First-principles data

Ni3Al4O9 (C2/m) / r²SCAN / shear modulus: 109 GPa / Young's modulus: 278 GPa
MoW2Se6 (P63/mcm) / r2SCAN+rVV10 / bulk modulus B: 49 GPa
quartz-type germanium oxide / HSE / magnetic moment: 0.00 Bohr magnetons per atom
Hf2Na2As2O (I4/mmm) / r²SCAN / bulk modulus B: 69 GPa
BiMg2I (I-42d) / r2SCAN+rVV10 / calculated band-gap energy: 1.40 eV
TlGeCl3 (Pna21) / r2SCAN+rVV10 / m_h* along the heaviest direction: 0.95 m_0 / splitting between the top two valence bands at the VBM: 0.65 eV / smallest separation ΔE_min to the next band for near-edge hole states: 0.53 eV / absolute VBM offset between spin channels: 0.00 eV
RhPtAs (Fm-3m), (100) surface / r2SCAN+rVV10 / WF: 5.06 eV
Cu2Al (I4/mmm), (103) surface / r²SCAN / E_surf: 1.59 J m⁻²